DFT results

Formula & Space group & Case & Theory & Remark & E_f [eV per atom] \\
\hline
hexagonal MnCo4Fe & P6/mmm, #191 & - & HSE06 & doubtful: it includes the strain energy of another functional's geometry & 0.14 \\
SbAsTe3 & C2/m & - & r2SCAN+D3(BJ) & - & -0.05 \\
AlCoF6 & R-3 & - & PBEsol & - & -2.61 \\
cubic SnIrCoMg & F-43m, #216 & - & rSCAN & - & -0.25 \\
orthorhombic MgSnO3 (magnesium metastannate) & Cmcm, #63 & - & PBEsol & - & -2.07 \\
trigonal Zn4Mg4Se7Te & P3m1, #156 & - & PBEsol & - & -0.86 \\
rhombohedral AgTePSe & R3m, #160 & - & r2SCAN & - & 0.13 \\
tetragonal Ta7BaO9 & P4/mmm, #123 & - & LDA & doubtful: it includes the strain energy of another functional's geometry & -2.67 \\
hexagonal Au5Ca & P6/mmm, #191 & - & r2SCAN & - & -0.43 \\
monoclinic ReTa2Te3S3 & Cm, #8 & - & PET-MAD-S 1.6 (machine-learned potential) & doubtful: it includes the strain energy of another functional's geometry & -0.61 \\
tetragonal BiAg2LaO2Se2 & P4mm, #99 & - & PBEsol & - & -1.34 \\
HfBi & P63/mmc & - & OFR2 & - & -0.10 \\
tetragonal Zn2Ni4TiGe & P4/mmm, #123 & - & HSE06 & - & -0.31 \\
triclinic Ag2BeSiTe3S & P1, #1 & - & PBEsol+D3 & doubtful: it includes the strain energy of another functional's geometry & -0.21 \\
cubic Co2ZrMg & Fm-3m, #225 & - & HSE06 & doubtful: it includes the strain energy of another functional's geometry & -0.02 \\
rhombohedral In2Cu2Pd & R-3m, #166 & - & PET-OMat-S (machine-learned potential) & - & -0.13 \\
Sb4N6O & Pnnm & - & LDA & doubtful: it includes the strain energy of another functional's geometry & 0.53 \\
Sn3Pb3Se5Te & P3m1 & - & r2SCAN & - & -0.51 \\
rhombohedral LaSiO & R-3m, #166 & - & HSE06 & doubtful: it includes the strain energy of another functional's geometry & -2.24 \\
ScInGaTiO6 & R3 & - & r2SCAN & - & -2.66 \\
cubic CdPt2Sc & Fm-3m, #225 & - & WC & doubtful: it includes the strain energy of another functional's geometry & -0.83 \\
trigonal AlInN2 & P-3m1, #164 & - & LDA & - & -0.66 \\
monoclinic SrBa2O3 & C2/m, #12 & C2-ordered & LDA & - & -3.05 \\
orthorhombic InZnY2 & Amm2, #38 & - & HSE06 & doubtful: it includes the strain energy of another functional's geometry & -0.47 \\